We ran r²SCAN + SOC on C10H10N2O in P-1 and found that its valence spin splitting is 0.00 meV, its valence spin splitting coefficient α is 0.00 eV Å, its conduction spin splitting is 0.00 meV and its conduction spin splitting coefficient α is 0.00 eV Å. We ran r²SCAN + SOC on KCrO3F in P1 and found that its valence spin splitting is 4 meV and its conduction spin splitting is 0.00 meV. When SrGeAs2 in C2/c is calculated with r²SCAN + SOC, the valence spin splitting is 0.00 meV, the valence spin splitting coefficient α is 0.00 eV Å, the conduction spin splitting is 0.00 meV and the conduction spin splitting coefficient α is 0.00 eV Å. When copper tungsten oxide (Cu2WO4) in P-1 is calculated with r²SCAN + SOC, the valence spin splitting is 0.00 meV, the valence spin splitting coefficient α is 0.00 eV Å, the conduction spin splitting is 0.00 meV and the conduction spin splitting coefficient α is 0.00 eV Å.